Computed values

amorphous InGaZnO4 of low density (4.75 g/cm³), O atom (neighbours Zn at 1.96 Å (which has 4 O), Zn at 2.01 Å (4 O), Zn at 2.09 Å (4 O), In at 2.15 Å (3 O); 3.47 Å from the defect) at an O vacancy holding one H (charge 0; as H on metal; the missing O was bonded to 1 In, 1 Ga and 1 Zn; nearest metals In at 1.8 Å, Zn at 2.0 Å, Ga at 2.3 Å, In at 3.7 Å and Zn at 4.1 Å); HSE06 on r2SCAN geometries (remark: not checked against measurements; a learned potential made the glass; this form is never the stable one in HSE06); isotropic ¹⁷O hyperfine coupling -92.0 MHz; principal ¹⁷O hyperfine value (smallest in size) -74.0 MHz; principal ¹⁷O hyperfine value (middle in size) -74.0 MHz; principal ¹⁷O hyperfine value (largest in size) -127 MHz